[r²SCAN with the coupling to phonons] LaTc2Ge2 [C2/m]: Sommerfeld coefficient γ in r2SCAN = 7.44 mJ/(mol K²)
[r²SCAN with the coupling to phonons] HfSi2Ta3 [Fmm2]: Sommerfeld coefficient γ in r2SCAN = 10.68 mJ/(mol K²)